{"formula": "LaAsO4", "sg": "I41/amd", "xc": "DFT (r2SCAN)", "field gradient Vzz (La) [×10²¹ V/m²]": -4.87, "field gradient's asymmetry (La)": 0.00, "quadrupole coupling size (La) [MHz]": 24.2, "highest NQR line (La) [MHz]": 5.19, "field gradient Vzz (As) [×10²¹ V/m²]": -3.36, "field gradient's asymmetry (As)": 0.00}
{"formula": "Ca₈Pd₂Ag", "sg": "Cm, monoclinic", "xc": "DFT (r2SCAN)", "nearest neighbours (Ca–Pd) [Å]": 2.95, "nearest neighbours (Ca–Ag) [Å]": 3.17}
{"formula": "K₅PuF₉", "sg": "Cmc2₁, orthorhombic", "xc": "r²SCAN+U", "net moment [μB/atom]": 0.3}
{"formula": "InSb₂Te", "sg": "C2/m, monoclinic", "xc": "r²SCAN+rVV10", "reflectance (450 nm) [%]": 74, "reflectance (550 nm) [%]": 73, "reflectance (633 nm) [%]": 75, "reflectance (650 nm) [%]": 75}
{"formula": "In₄GaBi", "sg": "P4/mmm, tetragonal", "xc": "DFT (r2SCAN)", "interband ε2 (0.5 eV)": 206, "interband ε2 (0.75 eV)": 103, "interband ε2 (1 eV)": 68, "interband ε2 (1.25 eV)": 38, "interband ε2 (1.5 eV)": 27, "interband ε2 (2 eV)": 17}
{"formula": "KFeHfS3", "sg": "P21/m", "xc": "DFT (r2SCAN)", "energy of formation [eV/atom]": -1.4}
{"formula": "GeSeF", "sg": "C2/m, monoclinic", "xc": "r²SCAN+rVV10", "bulk over shear modulus": 1.59, "longitudinal sound speed [km/s]": 2.69, "transverse sound speed [km/s]": 1.58, "mean sound speed [km/s]": 1.75, "Debye temperature [K]": 183, "minimum lattice thermal conductivity [W/(m K)]": 0.40}
{"formula": "Co₃Ni₆Pt", "sg": "P2₁/m, monoclinic", "xc": "DFT (r2SCAN)", "site moments (Pt) [μB]": 0.38}